Calculated properties

| crystal | symmetry | system | method | result |
|---|---|---|---|---|
| Ga4AlBN4BiSb | Cm | - | vdW-DF3-opt2 | density of electronic states g(E) within roughly 0.4 eV on either side of the Fermi level 0.224 states/eV per atom |
| InBi | P4/nmm, #129 | - | OFR2 | density of electronic states g(E) within roughly 0.4 eV on either side of the Fermi level 0.343 states/eV per atom |
| Sc3Au2Al4 | C2/m, #12 | - | r2SCAN+SOC | density of electronic states g(E) within roughly 0.4 eV on either side of the Fermi level 0.527 states/eV per atom |
| Ru4CoNi3 | Imm2, #44 | - | GGA-PBEsol | density of electronic states g(E) within roughly 0.4 eV on either side of the Fermi level 1.325 states/eV per atom; spin polarisation of the electronic states near the Fermi level 0.42 %; maximum atom-resolved spin moment 0.988 Bohr magnetons |
| BaAgGa3 | I4mm, #107 | neutral antisite Ga on the Ag sublattice, 25-atom supercell | HSE | density of electronic states g(E) within roughly 0.4 eV on either side of the Fermi level 0.357 states/eV per atom |
| CuRhGe | P-62m, #189 | Sn on the Ge site (next to 6 Cu and 3 Rh), 1/9 substitution | AM05 | density of electronic states g(E) within roughly 0.4 eV on either side of the Fermi level 0.284 states/eV per atom |
| MoSi2-type Ti2Pd | - | As on the Pd site, 1/9 substitution | HSE | density of electronic states g(E) within roughly 0.4 eV on either side of the Fermi level 0.524 states/eV per atom |
| HfZr2Se3Te3 | P3m1, #156 | neutral Zr vacancy (next to 3 Se and 3 Te), 36-atom supercell | rVV10 | density of electronic states g(E) within roughly 0.4 eV on either side of the Fermi level 0.311 states/eV per atom |
| BaOsBiO6 | P312, #149 | neutral F interstitial, 27-atom supercell | GGA-PBEsol | density of electronic states g(E) within roughly 0.4 eV on either side of the Fermi level 0.414 states/eV per atom; spin polarisation of the electronic states near the Fermi level 21.50 %; total spin magnetic moment of the cell 1.796 Bohr magnetons; maximum atom-resolved spin moment 0.296 Bohr magnetons |
| RuCo2Ni2Al5 | Cm | Rh substituting for Co (14-fold site), 1 in 6 | r²SCAN | density of electronic states g(E) within roughly 0.4 eV on either side of the Fermi level 0.259 states/eV per atom; spin polarisation of the electronic states near the Fermi level 20.47 %; total spin magnetic moment of the cell 5.722 Bohr magnetons; maximum atom-resolved spin moment 1.167 Bohr magnetons |
| LaRuPdSi2 | I-4m2, #119 | Zr on the La site, 1/9 substitution | vdW-DF3-opt1 | density of electronic states g(E) within roughly 0.4 eV on either side of the Fermi level 0.546 states/eV per atom |
| MgYPt2P2 | P6_3/mmc, #194 | Lu on the Y site, 1/6 substitution | GGA-PBEsol | density of electronic states g(E) within roughly 0.4 eV on either side of the Fermi level 0.357 states/eV per atom |